DFT results

We ran hybrid DFT (HSE06) on Na3Ca2AuO6 (C2/m) and found that its theoretical direct gap Eg^dir is 3.33 eV, its theoretical Eg^SOC is 3.32 eV and its theoretical minimum direct band gap with spin-orbit coupling is 3.36 eV.
When YAlGeO5 (C2/c) is calculated with hybrid DFT (HSE06), the theoretical direct gap Eg^dir is 5.32 eV and the theoretical Eg^SOC is 5.29 eV.
When Ba2Ir7O18 (P-1) is calculated with hybrid DFT (HSE06), the theoretical direct gap Eg^dir is 0.79 eV.
We ran hybrid DFT (HSE06) on Cs2KCo(CN)6 (P21/c) and found that its theoretical direct gap Eg^dir is 6.92 eV and its theoretical Eg^SOC is 6.89 eV.
We ran hybrid DFT (HSE06) on brownmillerite Sr2In2O5 (Ima2) and found that its theoretical direct gap Eg^dir is 2.30 eV and its theoretical Eg^SOC is 2.30 eV.
We ran DFT (r2SCAN) on Li4PbPdO6 (C2) and found that its theoretical direct gap Eg^dir is 2.34 eV and its theoretical Eg^SOC is 2.22 eV.
We ran r2SCAN+U on LiScVF6 (P42nm) and found that its theoretical direct gap Eg^dir is 2.38 eV.
We ran hybrid DFT (HSE06) on CoNbTe2 (P3m1) and found that its theoretical direct gap Eg^dir is 1.26 eV, its theoretical Eg^SOC is 0.76 eV and its theoretical minimum direct band gap with spin-orbit coupling is 1.18 eV.
When TaRuSb (F-43m) is calculated with hybrid DFT (HSE06), the theoretical direct gap Eg^dir is 2.60 eV, the theoretical Eg^SOC is 1.28 eV and the theoretical minimum direct band gap with spin-orbit coupling is 2.52 eV.
When ordered Rb0.5Na0.5CeS2 (Imma) is calculated with hybrid DFT (HSE06), the theoretical direct gap Eg^dir is 2.48 eV.
When BaSrMgCl6 (P-31c) is calculated with hybrid DFT (HSE06), the theoretical direct gap Eg^dir is 6.72 eV and the theoretical Eg^SOC is 6.71 eV.
When SrCa4P8 (C2/m) is calculated with hybrid DFT (HSE06), the theoretical direct gap Eg^dir is 1.87 eV and the theoretical Eg^SOC is 1.86 eV.
We ran hybrid DFT (HSE06) on K3CeBi2S6 (C2/m) and found that its theoretical direct gap Eg^dir is 3.00 eV.
We ran hybrid DFT (HSE06) on Ba2RuO5 (P4/mmm) and found that its theoretical direct gap Eg^dir is 1.35 eV.
When Sr2PbTe3 (Immm) is calculated with hybrid DFT (HSE06), the theoretical direct gap Eg^dir is 2.20 eV, the theoretical Eg^SOC is 1.78 eV and the theoretical minimum direct band gap with spin-orbit coupling is 1.83 eV.
We ran r2SCAN+rVV10 on ordered Mg0.25Cd0.75Te (P-43m) and found that its theoretical direct gap Eg^dir is 1.63 eV and its theoretical Eg^SOC is 1.37 eV.
When Bi2InRhO6 (P21/c) is calculated with hybrid DFT (HSE06), the theoretical direct gap Eg^dir is 2.23 eV, the theoretical Eg^SOC is 2.13 eV and the theoretical minimum direct band gap with spin-orbit coupling is 2.13 eV.
When K2LiInF6 (Fm-3m) is calculated with hybrid DFT (HSE06), the theoretical direct gap Eg^dir is 7.87 eV and the theoretical Eg^SOC is 7.86 eV.
When MgAl2Si6O16 (P1) is calculated with hybrid DFT (HSE06), the theoretical direct gap Eg^dir is 6.67 eV and the theoretical Eg^SOC is 6.67 eV.
When Ca2AlO3Cl (P4/nmm) is calculated with hybrid DFT (HSE06), the theoretical direct gap Eg^dir is 6.58 eV and the theoretical Eg^SOC is 5.67 eV.
We ran hybrid DFT (HSE06) on Ac2ONI (I-4m2) and found that its theoretical direct gap Eg^dir is 2.50 eV, its theoretical Eg^SOC is 2.01 eV and its theoretical minimum direct band gap with spin-orbit coupling is 2.38 eV.
When RbCeHgSe3 (Cmcm) is calculated with hybrid DFT (HSE06), the theoretical direct gap Eg^dir is 2.29 eV.
When RbPaSeS2 (P4/mmm) is calculated with hybrid DFT (HSE06), the theoretical direct gap Eg^dir is 1.86 eV, the theoretical Eg^SOC is 1.56 eV and the theoretical minimum direct band gap with spin-orbit coupling is 1.56 eV.
When CsHgIrF6 (P312) is calculated with hybrid DFT (HSE06), the theoretical direct gap Eg^dir is 2.31 eV, the theoretical Eg^SOC is 1.77 eV and the theoretical minimum direct band gap with spin-orbit coupling is 1.91 eV.